disordered RuO2/Ru(0001) with 3.8 OH nm⁻², a stand-in for ruthenium's native oxide, reaction C4H12NOSi* + H* → C4H13NOSi at a full inhibitor layer of bis(dimethylamino)dimethylsilane (bound by SiMe2(NMe2)2 + H* → SiC4H12N* + C2H7N; 1.9 per nm²), cell footprint 1.57 nm² by transition-state theory on r2SCAN+rVV10 (remark: this method missed its lab check on layers' densities and losses; one patch of a glass that a learned potential made; the loss may only thin the layer) → log10 of the site-normalized net reaction rate in s⁻¹ at 150 °C, with competing channels neglected -5.4, log10 of the site-normalized net reaction rate in s⁻¹ at 250 °C, with competing channels neglected -0.6, log10 of the site-normalized net reaction rate in s⁻¹ at 350 °C, with competing channels neglected 2.7, log10 of the site-normalized net reaction rate in s⁻¹ at 450 °C, with competing channels neglected 5.0